{"formula": "pristine Cu(111)", "case": "dicarbonyl(cyclopentadienyl)cobalt adsorbed on a full inhibitor layer of acetylacetone (enol) (bound by Hacac → C5H7O2* + ½ H2; 2.7 per nm²), 1.48 nm² cell, gas at 10 Pa", "xc": "transition-state theory on r2SCAN+rVV10", "remark": "not checked against measurements; the inhibitors move aside, over an unknown barrier; with estimated vibrations", "common logarithm of the fraction of sites occupied by the intact molecule at equilibrium at 250 °C, disregarding reactions": -6.3}
{"formula": "W(110)-(2×1)-O (0.5 ML, threefold hollow sites)", "case": "MoO2Cl2 adsorbed on a full inhibitor layer of aniline (bound by aniline → C6H6N* + ½ H2; 3.5 per nm²), less one molecule per cell,, 1.70 nm² cell, gas at 10 Pa", "xc": "transition-state theory on rev-vdW-DF2//r2SCAN+rVV10", "remark": "not checked against measurements; with estimated vibrations", "common logarithm of the fraction of sites occupied by the intact molecule at equilibrium at 400 °C, disregarding reactions": 0.0}
{"formula": "a-HfO2 (6.7 OH/nm²)", "case": "GaCl3 adsorbed, 1.19 nm² cell, gas at 10 Pa", "xc": "transition-state theory on ωB97M-V//r2SCAN+rVV10", "remark": "not checked against measurements; includes a surface proton's move; one patch of a glass that a learned potential made", "common logarithm of the fraction of sites occupied by the intact molecule at equilibrium at 250 °C, disregarding reactions": 0.0}
{"formula": "Ge(100)-(2×1), with one H on each dimer atom", "case": "MoOCl4 adsorbed, 1.28 nm² cell, gas at 10 Pa", "xc": "transition-state theory on rev-vdW-DF2//r2SCAN+rVV10", "remark": "not checked against measurements; an electron probably moves on adsorption", "common logarithm of the fraction of sites occupied by the intact molecule at equilibrium at 250 °C, disregarding reactions": -4.3}
{"formula": "α-cristobalite SiO2(101) at a coverage of 4.9 Cl nm⁻²", "case": "methoxo(methyl)bis(methylcyclopentadienyl)hafnium adsorbed, 1.63 nm² cell, gas at 10 Pa", "xc": "transition-state theory on HSE06-D3(BJ)//r2SCAN+rVV10", "remark": "not checked against measurements", "common logarithm of the fraction of sites occupied by the intact molecule at equilibrium at 250 °C, disregarding reactions": -8.0}
{"formula": "bare WC(0001) with an outermost W layer", "case": "MoO2Cl2 adsorbed on a full inhibitor layer of (dimethylamino)trimethylsilane (bound by SiMe3(NMe2) → SiC4H12N* + CH3*; 1.1 per nm²), 0.88 nm² cell, gas at 10 Pa", "xc": "transition-state theory on r2SCAN+rVV10", "remark": "not checked against measurements; with estimated vibrations", "common logarithm of the fraction of sites occupied by the intact molecule at equilibrium at 400 °C, disregarding reactions": 0.0}
{"formula": "disordered RuO2 layer on Ru(0001), with 3.8 OH per nm² (a model of ruthenium's native oxide)", "case": "tetrakis(dimethylamido)titanium adsorbed, 1.57 nm² cell, gas at 10 Pa", "xc": "transition-state theory on r2SCAN+rVV10", "remark": "not checked against measurements; includes a change of the surface's moments; includes a rearrangement of the surface; one patch of a glass that a learned potential made", "common logarithm of the fraction of sites occupied by the intact molecule at equilibrium at 250 °C, disregarding reactions": 0.0}
{"formula": "pristine Ru(0001)", "case": "H2 adsorbed on a full inhibitor layer of 1,3-dimethylimidazol-2-ylidene (bound by IMe → C5H7N2* + ½ H2; 3.8 per nm²), 1.57 nm² cell, gas at 10 Pa", "xc": "transition-state theory on rev-vdW-DF2//r2SCAN+rVV10", "remark": "r2SCAN+rVV10 missed its lab check on layers' densities and losses", "common logarithm of the fraction of sites occupied by the intact molecule at equilibrium at 250 °C, disregarding reactions": -7.4}
{"formula": "W native oxide, modeled as a-WO3 with 4.1 OH/nm²", "case": "H2 adsorbed on a full inhibitor layer of trimethoxy(propyl)silane (bound by Si(nPr)(OMe)3 + H* → SiC5H13O2* + CH4O; 2.0 per nm²), 1.46 nm² cell, gas at 10 Pa", "xc": "transition-state theory on rev-vdW-DF2//r2SCAN+rVV10", "remark": "r2SCAN+rVV10 missed its lab check on layers' densities and losses; one patch of a glass that a learned potential made", "common logarithm of the fraction of sites occupied by the intact molecule at equilibrium at 250 °C, disregarding reactions": -7.7}
{"formula": "amorphous Ta2O5 with 4.7 OH per nm² plus the O-MoO2Br* groups left by O-H* + MoO2Br2 → O-MoO2Br* + HBr", "case": "H2 adsorbed, 1.27 nm² cell, gas at 10 Pa", "xc": "transition-state theory on rev-vdW-DF2//r2SCAN+rVV10", "remark": "not checked against measurements; one patch of a glass that a learned potential made; the precursor's own reaction is doubtful; the reference surface relaxed to a lower form; the slab has a lower form", "common logarithm of the fraction of sites occupied by the intact molecule at equilibrium at 250 °C, disregarding reactions": -7.1}
{"formula": "bare (100) face of TiN", "case": "TiBr4 adsorbed on a full inhibitor layer of aniline (bound by aniline → C6H6N* + ½ H2; 4.5 per nm²), less one molecule per cell,, 1.78 nm² cell, gas at 10 Pa", "xc": "transition-state theory on optB88-vdW//r2SCAN+rVV10", "remark": "not checked against measurements; with estimated vibrations", "common logarithm of the fraction of sites occupied by the intact molecule at equilibrium at 400 °C, disregarding reactions": -8.1}
{"formula": "amorphous MoO3 with 4.1 OH per nm² (a model of molybdenum's native oxide), carrying the product of Mo(MeCp)(CO)2(NO) → Mo(MeCp)(CO)(NO)* + CO", "case": "H2 adsorbed, 1.46 nm² cell, gas at 10 Pa", "xc": "transition-state theory on HSE06-D3(BJ)//r2SCAN+rVV10", "remark": "not checked against measurements; its electronic state is in doubt; one patch of a glass that a learned potential made; the precursor's own reaction is doubtful", "common logarithm of the fraction of sites occupied by the intact molecule at equilibrium at 250 °C, disregarding reactions": -7.7}
{"formula": "wurtzite-type CoO(0001) surface with a bridging OH coverage of 5.7 nm⁻² (model of the native oxide of Co)", "case": "tricarbonyl(trimethylenemethane)ruthenium adsorbed on a full inhibitor layer of aniline (bound by aniline + OH* → C6H6N* + H2O; 3.6 per nm²), 1.40 nm² cell, gas at 10 Pa", "xc": "transition-state theory on r2SCAN+rVV10", "remark": "not checked against measurements; with estimated vibrations", "common logarithm of the fraction of sites occupied by the intact molecule at equilibrium at 250 °C, disregarding reactions": -7.8}
{"formula": "a-Al2O3 (7.2 OH/nm²)", "case": "H2 adsorbed on a full inhibitor layer of butyltrihydroxysilane (bound by Si(nBu)(OH)3 + OH* → SiC4H11O3* + H2O; 3.6 per nm²), 1.11 nm² cell, gas at 10 Pa", "xc": "transition-state theory on rev-vdW-DF2//r2SCAN+rVV10", "remark": "r2SCAN+rVV10 missed its lab check on layers' densities and losses; one patch of a glass that a learned potential made; the slab has a lower form", "common logarithm of the fraction of sites occupied by the intact molecule at equilibrium at 250 °C, disregarding reactions": -7.7}
{"formula": "bare (110) face of NiAl", "case": "MoO2Cl2 adsorbed on a full inhibitor layer of butanethiol (bound by BuSH → C4H9S* + ½ H2; 6.5 per nm²), 0.92 nm² cell, gas at 10 Pa", "xc": "transition-state theory on r2SCAN+rVV10", "remark": "not checked against measurements; with estimated vibrations", "common logarithm of the fraction of sites occupied by the intact molecule at equilibrium at 400 °C, disregarding reactions": -8.7}
{"formula": "pristine Mo(110)", "case": "Mo(CO)6 adsorbed on a full inhibitor layer of diethyl sulfide (bound by Et2S → C2H5S* + C2H5*; 2.6 per nm²), less one molecule per cell,, 1.54 nm² cell, gas at 10 Pa", "xc": "transition-state theory on r2SCAN+rVV10", "remark": "not checked against measurements; the adsorbed molecule has taken so much charge that it has all but reacted; the inhibitors move aside, over an unknown barrier; the reference layer relaxed to a lower form; with estimated vibrations", "common logarithm of the fraction of sites occupied by the intact molecule at equilibrium at 250 °C, disregarding reactions": 0.0}